DFT results

formula  symmetry  system  functional  remark  result
VAu3  P63/mmc  -  PBEsol  not the ground state  ΔH_f 0.05 eV atom⁻¹
Sc2Pt4SiGe  Amm2  -  MS1  -  volume per atom 16.0 Å³/atom
double perovskite Cs2NaErCl6  -  substitutional scandium on the erbium site, substituted fraction x = 1/4  PBEsol  doubtful: the cells may be in different spin or electronic states, so their differences needn't come from the stated change  DOS within ~0.4 eV of E_F 0.314 states/eV per atom
CaRuIrSi2  I-4m2  neutral silicon-on-ruthenium antisite, 25-site supercell, all Δμ = 0 relative to the elemental phases  LDA  doubtful: it includes the strain energy of another functional's geometry  formation enthalpy 1.73 eV
Ba6HfO8  Fm-3m  neutral interstitial oxygen, 30-site supercell, all Δμ = 0 relative to the elemental phases  PBEsol  -  formation enthalpy -0.46 eV
Mn3CuIn4  I4/mmm  -  PBEsol  not the ground state; doubtful  mixing energy relative to MnIn and CuIn in the P4/mmm structure -7.580 meV per atom
PtNi2CuAl4  P4mm  -  HSE06  -  DOS within ~0.2 eV of E_F 0.247 states/eV per atom
K2ThSnSe4  P2/m  neutral H interstitial, 32-atom cell  HSE06  doubtful  net spin magnetization integrated over the cell 1 Bohr magnetons
GeSi12C  R3m  -  HSE06  -  DOS within ~0.4 eV of E_F 0.026 states/eV per atom
AlB2-type VB2  P6/mmm  neutral vacant boron site, supercell of 24 atoms, under boron-rich conditions  PBEsol  -  formation enthalpy 0.99 eV
Sn3Ge2Si  Pmm2  -  r2SCAN  -  DOS within ~0.4 eV of E_F 0.082 states/eV per atom
BaCaMgAu2  I-4m2  -  HISS  -  DOS within ~0.4 eV of E_F 0.509 states/eV per atom
In3Te2  R-3m  (11-20) surface, 8.6 Å film  PET-MAD-S 1.6 (machine-learned potential)  -  E_surf 0.29 J/m²
ordered Ag2Te0.5Se2.5(110) slab  I4/m  film 18.5 angstroms in thickness  PBEsol  -  E_surf 0.46 J/m²
YHfIr2  P4/mmm  Ti substituting for Hf, 1 in 8  PBEsol  -  substitutional energy 0.43 eV
LuFe2Si2  I4/mmm  (100) surface, 7.7 Å film  PBEsol+DMFT  -  highest long-lived on-site d-electron moment in the paramagnetic (PM) phase 1.371 Bohr magnetons; largest instantaneous d-shell magnetic moment 2.044 Bohr magnetons; quasiparticle mass renormalisation 2.434